First-principles data

zirconium monogermanide (ZrGe) in Cmcm by DFT (LDA) → volume 18 Å³/atom